compound & space group & method & result \\
\hline
Ba2Rh5Sn4 & Fmmm & DFT (r2SCAN) & Rh–Sn nearest-neighbor distance 2.60 angstrom; Ba–Sn nearest-neighbor distance 3.53 angstrom \\
SrRhGa4 & Pmma, #51 & DFT (r2SCAN) & Rh–Ga nearest-neighbor distance 2.36 angstrom; Sr–Rh nearest-neighbor distance 3.12 angstrom \\